Simulation summary

Ba2ZnO2Br2 (space group C2/m) by PBEsol => formation energy -2.26 eV per atom
Y2Ni2Te (space group P-6m2) by PBEsol => formation energy -0.80 eV per atom
ScHfAl4 (space group F-43m) by MS1 => formation energy -0.46 eV per atom
FeC2N2SeS (space group Cm) by LDA (remark: not the ground state; doubtful: it includes the strain energy of another functional's geometry) => formation energy 0.28 eV per atom
MgHf2In (space group Fm-3m) by PET-OMAD-S (machine-learned potential) => formation energy 0.02 eV per atom
NaLaSnO4 (space group P4/nmm) by MACE-MPA-0 (machine-learned potential) => formation energy -2.40 eV per atom
ScAlO2Cl2 (space group Pmm2) by r²SCAN+rVV10 (remark: doubtful: it includes the strain energy of another functional's geometry) => formation energy -2.96 eV per atom
LaPtNiAl (space group R3m) by SCAN+rVV10 => formation energy -0.98 eV per atom
SnSiP2 (space group I-42d) by LAK (remark: doubtful: it includes the strain energy of another functional's geometry) => formation energy 0.13 eV per atom
YPd6Al (space group P4/mmm) by AM05 => formation energy -0.73 eV per atom
BeZnPbTe3 (space group Cc) by r2SCAN => formation energy -0.39 eV per atom
Ge2CN4 (space group Aea2) by PBEsol => formation energy 0.02 eV per atom
SrPdP (space group P-6m2) by LAK => formation energy -1.03 eV per atom
chalcopyrite AgGaSe2 (space group I-42d) by WC (remark: doubtful: it includes the strain energy of another functional's geometry) => formation energy -0.40 eV per atom [observed: formation enthalpy = -239.4 kJ/mol (298 K, EMF)]
LiAg3ZrSe4 (space group P-43m) by HSE06 => formation energy -0.84 eV per atom
In2ZrN2 (space group R-3m) by vdW-DF3-opt2 => formation energy -0.70 eV per atom
TiMo3Si2C6 (space group P3m1) by MACE-MPA-0 (machine-learned potential) => formation energy 0.15 eV per atom
Sc3CoIn2 (space group P4/mmm) by r2SCAN => formation energy -0.53 eV per atom
Ca2IrZn6 (space group P-3m1) by r²SCAN+rVV10+SOC => formation energy -0.31 eV per atom
Li2B2ZrO6 (space group R-3m) by LDA (remark: doubtful: it includes the strain energy of another functional's geometry) => formation energy -2.81 eV per atom
2-MnP4 (space group P-1) by r2SCAN => formation energy -0.35 eV per atom
Pt2CuAl (space group P4/mmm) by OFR2 => formation energy -0.70 eV per atom
Ca2MgSe3 (space group Immm) by PET-MAD-S 1.6 (machine-learned potential) => formation energy -2.02 eV per atom
AgHg2InS4 (space group I-42m) by WC => formation energy -0.39 eV per atom